- KYCdTe3 (Cmcm): r2SCAN+rVV10 nearest neighbours (Cd–Te) 2.78 Å, nearest neighbours (Y–Te) 3.11 Å, nearest neighbours (K–Te) 3.54 Å
- La4CuSn8 (Pmm2): DFT (r2SCAN) field gradient Vzz (Cu) 0.53 ×10²¹ V/m², field gradient's asymmetry (Cu) 0.01, quadrupole coupling size (Cu) 2.83 MHz, highest NQR line (Cu) 1.41 MHz
- Ba3RhIn3 (C2/m): DFT (r2SCAN) states at the Fermi level 0.58 per eV per atom
- Rb3ReF8 (P6_3mc): DFT (r2SCAN) electron density of states mass 31 m_e, effective density of conduction states at 300 K 4.4e+21 per cm³, distance to the next conduction band of its spin 0.00 eV, distance to the conduction bottom of the other spin 0.34 eV, hole density of states mass 19 m_e, effective density of valence states at 300 K 2.1e+21 per cm³
- Ag3Zn2 (I4/mmm): DFT (r2SCAN) shear modulus 22.8 GPa, Young's modulus 63.9 GPa, Poisson ratio 0.40, density 9.50 g/cm³, hydrostatic bulk modulus 105 GPa, universal anisotropy index 15
- RhIrGa2 (Fm-3m): DFT (r2SCAN) electrons per atom (filled shells, Ga 4p) 2.1, band centre from the Fermi level (filled shells, Ga 4p) -5.35 eV
- Ti2MnSi2 (P4/mbm): DFT (r2SCAN) formation energy -0.7 eV/atom
- Nb2Ru5Ir (Pbam): DFT (r2SCAN) interband ε2 (0.5 eV) 97, interband ε2 (0.75 eV) 52, interband ε2 (1 eV) 52, interband ε2 (1.25 eV) 36, interband ε2 (1.5 eV) 25, interband ε2 (2 eV) 30
- FrReCl6 (C2/c): r2SCAN+rVV10 sizes of spin moments (with spin-orbit coupling, Re) 1.17 μB, net spin moment (with spin-orbit coupling) 1.94 μB per formula unit
- Y3Pd4Ge4 (Immm): DFT (r2SCAN) nearest neighbours (Pd–Ge) 2.44 Å, nearest neighbours (Y–Pd) 3.10 Å, nearest neighbours (Y–Ge) 3.14 Å
- Sc8PdZn2 (C2/m): DFT (r2SCAN) net magnetic moment 0.1 μB/atom
- LiSrAmTeO6 (Pc): DFT (r2SCAN) electron mass (along b) 6.1 m_e, electron mass (at 27° from [101]) 7.9 m_e, electron mass (at 8° from [10−1]) 27 m_e
- RbGaSn (P6_3/mmc): DFT (r2SCAN) formation energy -0.3 eV/atom
- LiCm2HO3 (Immm): DFT (r2SCAN) calculated band gap with spin-orbit coupling 2.25 eV
- Cu2CdSiS4 (I-42m): r2SCAN shifted to the HSE06 gap refractive index at long wavelengths 2.49, electronic permittivity 6.22, refractive index at 589 nm 2.66, birefringence at long wavelengths 0.011, birefringence at 589 nm 0.018, onset of direct absorption at 1 per μm 2.40 eV
- Eu2(CN2)Br2 (C2/m): DFT (r2SCAN) electrons per atom (filled shells, N 2p) 3.9, band centre from the valence band top (filled shells, N 2p) -5.84 eV, electrons per atom (filled shells, Br 4p) 5.4, band centre from the valence band top (filled shells, Br 4p) -5.11 eV
- Y3AuO6 (P-1): DFT (r2SCAN) electron mass (at 7° from b) 1.1 m_e, electron mass (at 13° from a) 3.5 m_e, electron mass (at 13° from the normal to the ab plane) 10 m_e
- Tl5PaS5 (C2/m): r2SCAN+rVV10 shifted to the HSE06 gap calculated onset above band gap 0.38 eV, onset of direct absorption at 10 per μm 2.59 eV, direct absorption at 589 nm 0.00 per μm, efficiency of an ideal solar cell 0.5 μm thick by direct absorption 14.9 %
- SrPa2Se6 (P-31m): r2SCAN+rVV10 shifted to the HSE06 gap calculated onset above band gap 0.14 eV, onset of direct absorption at 10 per μm 2.64 eV, direct absorption at 589 nm 0.00 per μm, efficiency of an ideal solar cell 0.5 μm thick by direct absorption 11.7 %
- Ca4AgGa3 (Pmm2): DFT (r2SCAN) states at the Fermi level 0.61 per eV per atom
- Zr3Au4Sn4 (I-42m), 119Sn nuclear gamma resonance (NGR) spectrum: DFT (r2SCAN) mean isomer shift against CaSnO3 or SnO2 1.70 mm/s
- Li2CaHfF8 (I-4): DFT (r2SCAN) distance to the next valence band 0.00 eV
- CrPt12Ga3 (P4/mmm): DFT (r2SCAN) states at Fermi level with spin-orbit coupling 0.85 per eV per atom
- IrTeSe2 (P1): DFT (r2SCAN) bulk over shear modulus 1.91, longitudinal sound speed 3.37 km/s, transverse sound speed 1.87 km/s, mean sound speed 2.09 km/s, Debye temperature 214 K, minimum lattice thermal conductivity 0.47 W/(m K)